Compound, Space group, System, Functional, Result, measured
Cr2Li5As4, I-4, -, GGA-PBE, volumetric mass density 3.47 g/cm^3; formation energy with respect to competing phases 110 meV per atom; crystal binding energy relative to isolated atoms 2.96 eV per atom; DOS(EF) 0.25 per eV per atom, -
Ba2AsI2, C2/m, -, r2SCAN+rVV10, heat of formation -1.72 eV per atom, -
MoFeSr2O6, P21/c, -, r2SCAN+U, theoretical Eg 0.19 eV, "MoFeSr2O6 (double perovskite, P4/mmm): band gap = 0 eV (metallic, no gap)"
MgYAsSe, R3m, -, HSE, heat of formation -1.51 eV per atom, -
Ru4MnTi2Sc, I41/amd, -, r²SCAN, heat of formation -0.57 eV per atom, -
CaNiH3, Pm-3m, -, GGA-PBEsol, total magnetic moment per atom 0.00 μB per atom, -
Pt4GdRb, F-43m, -, r²SCAN, total magnetic moment per atom 1.22 μB per atom, -
CsCl-type MgNd, -, -, GGA-PBE, volumetric mass density 4.76 g/cm^3; formation energy with respect to competing phases -27 meV per atom; DOS(EF) 1.10 per eV per atom, -
Pt3BrCl5, P21, -, r2SCAN+rVV10, volume per atom 23.3 Å³/atom, -
YSiBO5, P31, -, r²SCAN, volumetric mass density 4.12 g/cm^3; crystal binding energy relative to isolated atoms 6.87 eV per atom, -
RhNaK2F6, Cc, -, HSE, theoretical minimum direct band gap 4.63 eV, -
Al3InP4, P63mc, -, HSE, total magnetic moment per atom 0.00 μB per atom, -
WFe2O6, P42/mnm, -, GGA-PBE, total magnetic moment per atom 0.00 μB per atom, -
Li2CoO3, Fddd, -, r2SCAN+U, heat of formation -1.68 eV per atom, -
Rb3CrS4, Ccc2, -, r²SCAN, heat of formation -1.12 eV per atom, -
MgWRu8, Amm2, -, r²SCAN, heat of formation 0.08 eV per atom, -
Ga5Os3Lu4, Amm2, -, GGA-PBE, total magnetic moment per atom 0.00 μB per atom, -
Mn2BiSrO6, I4mm, -, r²SCAN, volumetric mass density 7.19 g/cm^3; crystal binding energy relative to isolated atoms 4.91 eV per atom; DOS(EF) 0.10 per eV per atom, -
RaWO4, P4/nbm, no spin, r²SCAN, volumetric mass density 7.28 g/cm^3; crystal binding energy relative to isolated atoms 6.25 eV per atom, -
Ba3Fe8Ge2As6, Amm2, -, r²SCAN, theoretical minimum direct band gap 0.16 eV, -
Pr10Si6O20(CN2)N4, P1, -, r²SCAN, heat of formation -2.96 eV per atom, -
KNa5O3, R-3m, -, r2SCAN+rVV10, volumetric mass density 2.42 g/cm^3; formation energy with respect to competing phases 25 meV per atom; crystal binding energy relative to isolated atoms 3.01 eV per atom, -
Rb2MnF6, P63mc, -, GGA-PBE, total magnetic moment per atom 0.33 μB per atom, -
Cu2CoO3, Pmmn, -, r²SCAN, heat of formation -0.84 eV per atom, -
Co2Mg3Ce2, Cmmm, -, r²SCAN, total magnetic moment per atom 0.00 μB per atom, -
CaTaBO5, C2/c, -, r²SCAN, total magnetic moment per atom 0.00 μB per atom, -
Ba3VO6B, P21, -, r2SCAN+U, volume per atom 16.9 Å³/atom, -
Ir3Y2Si5, Ibam, species: O2, r²SCAN, energy released on O2 uptake 9.57 eV per molecule; relative mass taken up as O2 in the first step 3.2 %, -
NdSbTe, P4/nmm, -, anisotropic Eliashberg theory in PBEsol, anisotropic Eliashberg Tc 0.0 K, -
KBaHgBi, F-43m, -, GGA-PBE, volume per atom 38.1 Å³/atom, -
MnAs2Se2S2, C2/c, -, r2SCAN+rVV10, volumetric mass density 4.46 g/cm^3; formation energy with respect to competing phases 40 meV per atom; crystal binding energy relative to isolated atoms 3.40 eV per atom, -
CuRb5O2S, P4/mmm, -, r2SCAN+rVV10, total magnetic moment per atom 0.00 μB per atom, -